First-principles data

non-polar orthorhombic (Pbcn) HfO2 with Si on 6.25% of the cation sites and uncompensated vacancies on 1.56% of the O sites, stress-free, one quasi-random Hf30Si2O63 cell / GGA-PBEsol (remark: not checked against measurements) / energy referenced to the polar Pca21 structure: 49.0 meV per formula unit
charge-compensated Ga-doped tetragonal ZrO2 (P42/nmc) with Ga on 12.5% of cation sites and vacancies on 3.12% of O sites, stress-free, one quasi-random Zr28Ga4O62 cell / LDA (remark: the same calculation in r2SCAN+rVV10 missed its lab check; the polar phase is strongly distorted; the tetragonal cell is distorted, and is tetragonal only on average) / energy referenced to the polar Pca21 structure: -46.9 meV per formula unit